First-principles data

With r²SCAN+SOC, we obtain for Ti3Ru [Fm-3m, No. 225] a density of states within about 0.2 eV of the Fermi level of 0.694 states/eV per atom, a largest spin moment on one atom of 1.236 μB, a largest orbital moment on one atom, in size of 0.020 μB and an energy relative to the Immm structure of 71.70 meV/atom. With DFT-HSE06, we obtain for TiCo [Pm-3m] (-1.2% uniaxial strain along [111]) a density of states within about 0.2 eV of the Fermi level of 0.298 states/eV per atom, a spin polarisation near the Fermi level of 59.07 % and a largest spin moment on one atom of 1.591 μB.